First-principles data

* an adlayer of CH on Al-terminated D023-ZrAl3(110), 1.47 nm² cell: rev-vdW-DF2 (remark: not checked against measurements) mean formation energy per adsorbate (0.7 per nm², against CH4(g) and H2(g)) 1.05 eV, mean formation energy per adsorbate (4.1 per nm², against CH4(g) and H2(g)) 1.31 eV, mean formation energy per adsorbate (6.1 per nm², against CH4(g) and H2(g)) 1.37 eV, mean formation energy per adsorbate (8.2 per nm², against CH4(g) and H2(g)) 1.43 eV